{"compound": "PtPdTe2Se2", "space_group": "P2/m", "system": "1 + 1 superlattice", "method": "PBE+D3(BJ)", "E_form [eV per atom]": -0.33}
{"compound": "TaWS2Se2", "space_group": "Pm, no. 6", "method": "r²SCAN+D3(BJ)", "E_form [eV per atom]": -0.93}
{"compound": "TiTaWVC2", "space_group": "Pm", "system": "2 + 2 superlattice", "method": "GGA-PBEsol", "remark": "doubtful: it includes the strain energy of another functional's geometry", "E_form [eV per atom]": -0.51}
{"compound": "Hf2SiGeO8", "space_group": "Cmmm, no. 65", "system": "1/1 superlattice", "method": "SevenNet-l3i5 (machine-learned potential)", "E_form [eV per atom]": -2.72}
{"compound": "Al2Ga2P3As", "space_group": "Amm2", "system": "1 + 1 superlattice", "method": "GGA-PBE", "E_form [eV per atom]": -0.49}
{"compound": "SnS2", "system": "ultrathin sheet", "method": "MS2", "remark": "doubtful: it includes the strain energy of another functional's geometry", "E_form [eV per atom]": -0.52}
{"compound": "Cd2AsI", "system": "ultrathin sheet", "method": "PBE+D3(BJ)", "E_form [eV per atom]": -0.19}
{"compound": "W2TiRuIr4", "space_group": "Pmm2", "system": "1 + 1 superlattice", "method": "PET-MAD-S 1.6 (machine-learned potential)", "E_form [eV per atom]": -0.42}
{"compound": "IrPtCo2Si4", "space_group": "Pm, no. 6", "system": "1/1 superlattice", "method": "GGA-PBEsol", "remark": "doubtful: it includes the strain energy of another functional's geometry", "E_form [eV per atom]": -0.68}
{"compound": "ZrSnGeSiO8", "space_group": "Pm, no. 6", "system": "1/1 superlattice", "method": "GGA-PBEsol", "E_form [eV per atom]": -2.33}
{"compound": "Ni3SeS", "space_group": "R32, no. 155", "system": "2/2 superlattice", "method": "PET-OMat-S (machine-learned potential)", "E_form [eV per atom]": -0.31}
{"compound": "CeLaTa2SeS", "space_group": "P4mm, no. 99", "system": "1/1 superlattice", "method": "LDA", "E_form [eV per atom]": -0.73}
{"compound": "CoO2", "system": "ultrathin sheet", "method": "r²SCAN+D3(BJ)", "E_form [eV per atom]": -0.95}
{"compound": "Al4P3N", "space_group": "Amm2, no. 38", "method": "PBE+D3(BJ)", "remark": "doubtful: it includes the strain energy of another functional's geometry", "E_form [eV per atom]": -0.62}
{"compound": "Al2LaSbO6", "space_group": "P4/mmm, no. 123", "system": "2/2 superlattice", "method": "r²SCAN", "E_form [eV per atom]": -2.80}
{"compound": "TiW2VC2", "space_group": "Pm, no. 6", "method": "GGA-PBE", "E_form [eV per atom]": -0.42}
{"compound": "Ba2SnGeO6", "space_group": "P4/mmm", "system": "1 + 1 superlattice", "method": "GGA-PBE", "E_form [eV per atom]": -2.02}
{"compound": "HfTiCN", "space_group": "P3m1, no. 156", "system": "3/3 superlattice", "method": "MACE-MPA-0 (machine-learned potential)", "E_form [eV per atom]": -1.23}
{"compound": "TaPbS2", "space_group": "P63/mmc, no. 194", "method": "GGA-PBEsol", "E_form [eV per atom]": -0.95}
{"compound": "Hf2ZrSnH8", "space_group": "R-3m", "system": "1 + 1 superlattice", "method": "r²SCAN+SOC", "remark": "doubtful: it includes the strain energy of another functional's geometry", "E_form [eV per atom]": -0.26}
{"compound": "FePtPdNi", "space_group": "Pmmm, no. 47", "method": "r²SCAN+rVV10", "remark": "doubtful: it includes the strain energy of another functional's geometry", "E_form [eV per atom]": -0.20}
{"compound": "TaNb5C3N3", "space_group": "P-62m, no. 189", "system": "2/2 superlattice", "method": "GGA-PBEsol", "E_form [eV per atom]": -0.97}
{"compound": "LaTeBr", "space_group": "Pnma", "method": "MACE-MPA-0 (machine-learned potential)", "E_form [eV per atom]": -1.88}
{"compound": "BAlSbAs", "space_group": "Pm, no. 6", "system": "1/1 superlattice", "method": "GGA-PBEsol", "E_form [eV per atom]": 0.20}